Computed values

In_Ni defect 3.8 Å beneath the Si-terminated (111) surface of NiSi2 by rev-vdW-DF2 (remark: metastable, as a structure with a displaced host atom lies over 1 eV lower) -> perpendicular height of indium measured from the outermost atoms of the clean surface -3.56 Å, Δr(In) relative to the lattice site 0.25 Å, closest indium–silicon contact distance 2.61 Å, QTAIM charge of In 0.05 e, max. host atom displacement 0.62 Å
substitutional In at a top-layer Si site of the Si-terminated IrSi(011) surface, lattice parameters b < a < c by rev-vdW-DF2 -> perpendicular height of indium measured from the outermost atoms of the clean surface 0.60 Å, Δr(In) relative to the lattice site 0.61 Å, closest indium–iridium contact distance 2.71 Å, closest indium–silicon contact distance 2.91 Å, QTAIM charge of In 0.57 e, max. host atom displacement 0.22 Å
Si-terminated TaSi2(10-12) surface with one Si atom at 0.4 Å depth replaced by In by rev-vdW-DF2 -> perpendicular height of indium measured from the outermost atoms of the clean surface 0.20 Å, Δr(In) relative to the lattice site 0.57 Å, closest indium–silicon contact distance 2.89 Å, closest indium–tantalum contact distance 2.98 Å, QTAIM charge of In 0.06 e, max. host atom displacement 0.08 Å
single substitutional In impurity in the surface plane of Pd(111) by rev-vdW-DF2 -> perpendicular height of indium measured from the outermost atoms of the clean surface 0.15 Å, Δr(In) relative to the lattice site 0.16 Å, closest indium–palladium contact distance 2.77 Å, QTAIM charge of In 0.70 e, max. host atom displacement 0.03 Å
single substitutional In impurity in the surface plane of Cu(100) by rev-vdW-DF2 -> perpendicular height of indium measured from the outermost atoms of the clean surface 0.57 Å, Δr(In) relative to the lattice site 0.57 Å, closest indium–copper contact distance 2.65 Å, QTAIM charge of In 0.32 e, max. host atom displacement 0.05 Å